crystal	symmetry	system	theory	remark	result
Ba2NCl	R-3m, rhombohedral	-	r²SCAN	doubtful: two programs disagree under PBEsol	mh* (harmonic average over directions) 1.807 m_0
SrCa3Po4	Pm-3m	+1.5% biaxial strain in the (110) plane	DFT-LDA	-	median optical excitation energy 3.982 eV
Ag2HgSiSe3Te	Cm, monoclinic	-	vdW-DF3-opt1	-	density of states within about 0.2 eV of the Fermi energy 0.068 states/eV per atom
FeS (ferrous sulfide)	P63/mmc, hexagonal	cell parameters taken from VS	r2SCAN+rVV10	-	magnetic moment per atom 1.68 μ_B/atom
Co2PdSiO4	Fmm2	+3% biaxial strain in the (001) plane, other dimensions held	GGA-PBEsol	-	magnetic moment per atom 0.75 μ_B/atom
MgGeBi2	P4/mmm, tetragonal	-	GGA-PBEsol	doubtful	density of states within about 0.2 eV of the Fermi energy 0.504 states/eV per atom; mean Fermi velocity ⟨vF⟩ 9.099 10⁵ m/s
Zr2Ir2GaAl	P-6m2, hexagonal	-	AM05	doubtful: it relaxed to a cell whose proportions differ from the given one's by over 8%	density of states within about 0.2 eV of the Fermi energy 0.632 states/eV per atom
MnFe4Co2Pt	I4/mmm, tetragonal	-	rVV10	-	density of states within about 0.2 eV of the Fermi energy 0.816 states/eV per atom; spin polarization around the Fermi energy -38.86 %; largest atomic spin magnetic moment 2.791 μB; element-resolved orbital moment for the most magnetic element 0.065 μB